{"compound": "clean Ni(111)", "system": "ordered monolayer of the carboxylic acid C11H5F17O2 (R-COOH → RCOO* + ½ H2, R = 1H,1H,2H,2H-perfluorodecyl), 3.21 molecules/nm², 1 per cell", "method": "rev-vdW-DF2", "remark": "not checked against measurements; uncertain by about 0.2 μB", "spin moment of the ferromagnetic slab after coating minus that before [μB per molecule]": 0.1}
{"compound": "clean Co(0001)", "system": "ordered monolayer of the phosphonic acid C18H39O3P (R-PO(OH)2 → RPO3* + H2, R = octadecyl), 3.81 molecules/nm², 1 per cell", "method": "BEEF-vdW on rev-vdW-DF2 geometries", "remark": "not checked against measurements; uncertain by about 0.2 μB", "spin moment of the ferromagnetic slab after coating minus that before [μB per molecule]": 0.3}